1. LiNbMoO6 (P-421m): r2SCAN with independent particles and HSE06's gap, where absorption reaches 1 per μm (remark: by direct transitions alone, 0.60 eV above the indirect gap) threshold energy hν for an absorption coefficient of 1 per micron 4.07 eV
2. KGe3TaO9 (P-6c2), gap: HSE06, wavelength: 589, thickness: 500: r2SCAN+rVV10 with independent particles and HSE06's gap, where absorption reaches 1 per μm (remark: by direct transitions alone, 0.33 eV above the indirect gap) threshold energy hν for an absorption coefficient of 1 per micron 5.94 eV
3. Li2Ge3ON4 (Cm), gap: HSE06, wavelength: 589, thickness: 500: r2SCAN with independent particles and HSE06's gap, where absorption reaches 1 per μm (remark: by direct transitions alone, 0.28 eV above the indirect gap) threshold energy hν for an absorption coefficient of 1 per micron 3.37 eV
4. Cd2SnSiP4 (I-4): r2SCAN+rVV10 with independent particles and r2SCAN+rVV10's gap, where absorption reaches 1 per μm threshold energy hν for an absorption coefficient of 1 per micron 1.73 eV
5. ordered GeTe0.5S0.5 (Cm): an independent-particle absorption spectrum (r2SCAN, shifted to HSE06's gap) threshold energy hν for an absorption coefficient of 1 per micron 1.07 eV, independent-particle electronic dielectric constant 23.32, polarization anisotropy of the absorption onset 0.18 eV, calculated blueshift of the optical absorption onset from the electronic band gap 0.08 eV
6. MgBe2Cl6 (C2), gap: HSE06, wavelength: 589, thickness: 500: r2SCAN+rVV10 with independent particles and HSE06's gap, where absorption reaches 1 per μm (remark: by direct transitions alone, 0.14 eV above the indirect gap) threshold energy hν for an absorption coefficient of 1 per micron 7.35 eV
7. KSr3SiCl3 (Pm-3m): r2SCAN+rVV10 with independent particles and r2SCAN+rVV10's gap, where absorption reaches 1 per μm threshold energy hν for an absorption coefficient of 1 per micron 0.26 eV
8. Ba2Zn3As2O2 (I4/mmm): r2SCAN with independent particles and r2SCAN's gap, where absorption reaches 1 per μm (remark: by direct transitions alone, 0.41 eV above the indirect gap) threshold energy hν for an absorption coefficient of 1 per micron 1.06 eV
9. Cs2SrP6 (P6/m): r2SCAN+rVV10 with independent particles and HSE06's gap, where absorption reaches 1 per μm (remark: 0.91 eV above the gap) threshold energy hν for an absorption coefficient of 1 per micron 2.10 eV
10. ScGaP2 (R3m): r2SCAN with independent particles and HSE06's gap, where absorption reaches 1 per μm (remark: by direct transitions alone, 1.24 eV above the indirect gap) threshold energy hν for an absorption coefficient of 1 per micron 1.79 eV
11. MgBe2N2 (P-3m1): r2SCAN with independent particles and HSE06's gap, where absorption reaches 1 per μm (remark: by direct transitions alone, 1.19 eV above the indirect gap) threshold energy hν for an absorption coefficient of 1 per micron 6.59 eV
12. rocksalt BaO: r2SCAN with independent particles and HSE06's gap, where absorption reaches 1 per μm threshold energy hν for an absorption coefficient of 1 per micron 3.56 eV
13. Li4(I2)(TeO3)2 (P21/c): r2SCAN+rVV10 with independent particles and HSE06's gap, where absorption reaches 1 per μm (remark: by direct transitions alone, 0.04 eV above the indirect gap) threshold energy hν for an absorption coefficient of 1 per micron 1.59 eV
14. LiGaCl4 (I-4), gap: HSE06, wavelength: 589, thickness: 500: r2SCAN+rVV10 with independent particles and HSE06's gap, where absorption reaches 1 per μm threshold energy hν for an absorption coefficient of 1 per micron 6.20 eV
15. ordered Ta0.5Nb0.5OBr2 (P1): an independent-particle absorption spectrum (r2SCAN+D4, shifted to HSE06's gap) (remark: by direct transitions alone, 0.36 eV above the indirect gap) threshold energy hν for an absorption coefficient of 1 per micron 2.10 eV
16. I-Cu2MoS4: r2SCAN+rVV10 with independent particles and HSE06's gap, where absorption reaches 1 per μm (remark: by direct transitions alone, 0.38 eV above the indirect gap) threshold energy hν for an absorption coefficient of 1 per micron 2.28 eV